a-Al2O3 with a surface OH coverage of 7.2 per nm², pentanenitrile adsorbed, 1.11 nm² supercell by transition-state theory on rev-vdW-DF2//r2SCAN+rVV10 (remark: not checked against measurements; one patch of a glass that a learned potential made; the slab has a lower form) -> Arrhenius activation energy Ea,des for desorption of the intact molecule, T = 250 °C 0.96 eV, log10 of the rate constant for non-dissociative desorption in s⁻¹ at 150 °C 6.2, log10 of the rate constant for non-dissociative desorption in s⁻¹ at 250 °C 8.5, log10 of the rate constant for non-dissociative desorption in s⁻¹ at 350 °C 9.9, log10 of the rate constant for non-dissociative desorption in s⁻¹ at 450 °C 11.0
bare amorphous HfO2, HfCl4 adsorbed, 1.19 nm² cell by transition-state theory on optB88-vdW//r2SCAN+rVV10 (remark: not checked against measurements; one patch of a glass that a learned potential made; the adsorbed molecule has a nearly broken bond) -> Arrhenius activation energy Ea,des for desorption of the intact molecule, T = 250 °C 3.30 eV, log10 of the rate constant for non-dissociative desorption in s⁻¹ at 150 °C -22.2, log10 of the rate constant for non-dissociative desorption in s⁻¹ at 250 °C -14.6, log10 of the rate constant for non-dissociative desorption in s⁻¹ at 350 °C -9.5, log10 of the rate constant for non-dissociative desorption in s⁻¹ at 450 °C -5.9
bare W(110), bis(ethylbenzene)molybdenum adsorbed on a full inhibitor layer of butanethiol (bound by BuSH → C4H9* + S* + ½ H2; 2.7 per nm²), less one molecule per cell,, 1.48 nm² cell by transition-state theory on rev-vdW-DF2//r2SCAN+rVV10 (remark: not checked against measurements; a structure isn't fully relaxed; with estimated vibrations) -> Arrhenius activation energy Ea,des for desorption of the intact molecule, T = 250 °C 0.95 eV, log10 of the rate constant for non-dissociative desorption in s⁻¹ at 150 °C 7.1, log10 of the rate constant for non-dissociative desorption in s⁻¹ at 250 °C 9.3, log10 of the rate constant for non-dissociative desorption in s⁻¹ at 350 °C 10.7
a-SiO2 with a surface OH coverage of 4.1 per nm², tricarbonyl(1,3-cyclohexadiene)ruthenium adsorbed on a full inhibitor layer of acetic acid (bound by AcOH + OH* → C2H3O2* + H2O; 3.4 per nm²), 1.45 nm² supercell by transition-state theory on HSE06-D3(BJ)//r2SCAN+rVV10 (remark: not checked against measurements; one patch of a glass that a learned potential made; the slab has a lower form; with estimated vibrations) -> Arrhenius activation energy Ea,des for desorption of the intact molecule, T = 250 °C 0.63 eV, log10 of the rate constant for non-dissociative desorption in s⁻¹ at 150 °C 10.5, log10 of the rate constant for non-dissociative desorption in s⁻¹ at 250 °C 11.9, log10 of the rate constant for non-dissociative desorption in s⁻¹ at 350 °C 12.9
amorphous Si3N4, surface groups: 4.3 NH2/nm² + 4.3 NH/nm², tetrakis(tert-butoxo)hafnium adsorbed on a full inhibitor layer of acetylacetone (enol) (bound by Hacac + NH2* → C5H7O2* + NH3; 3.4 per nm²), less one molecule per cell,, 1.16 nm² supercell by transition-state theory on r2SCAN+rVV10 (remark: not checked against measurements; crowded by its periodic images; one patch of a glass that a learned potential made; the slab has a lower form; with estimated vibrations) -> Arrhenius activation energy Ea,des for desorption of the intact molecule, T = 250 °C 1.43 eV, lg(A/s⁻¹) for desorption of the undissociated molecule, T = 250 °C 23.9, log10 of the rate constant for non-dissociative desorption in s⁻¹ at 150 °C 6.9, log10 of the rate constant for non-dissociative desorption in s⁻¹ at 250 °C 10.1, log10 of the rate constant for non-dissociative desorption in s⁻¹ at 350 °C 12.3
Mo (110), bare, MoO2Br2 adsorbed on a full inhibitor layer of aniline (bound by aniline → C6H6N* + ½ H2; 2.6 per nm²), less one molecule per cell,, 1.54 nm² supercell by transition-state theory on rev-vdW-DF2//r2SCAN+rVV10 (remark: not checked against measurements; its electronic state is in doubt; with estimated vibrations) -> Arrhenius activation energy Ea,des for desorption of the intact molecule, T = 400 °C 4.99 eV, log10 of the rate constant for non-dissociative desorption in s⁻¹ at 250 °C -29.9, log10 of the rate constant for non-dissociative desorption in s⁻¹ at 400 °C -19.2, log10 of the rate constant for non-dissociative desorption in s⁻¹ at 550 °C -12.4
Ru (0001), bare, tetrakis(dimethylamido)hafnium adsorbed on a full inhibitor layer of methanesulfonic acid (bound by MeSO3H → CH3SO3* + ½ H2; 5.7 per nm²), less one molecule per cell,, 1.57 nm² supercell by transition-state theory on rev-vdW-DF2//r2SCAN+rVV10 (remark: not checked against measurements; the inhibitors move aside, over an unknown barrier; with estimated vibrations) -> Arrhenius activation energy Ea,des for desorption of the intact molecule, T = 250 °C 1.22 eV, log10 of the rate constant for non-dissociative desorption in s⁻¹ at 150 °C 9.0, log10 of the rate constant for non-dissociative desorption in s⁻¹ at 250 °C 11.8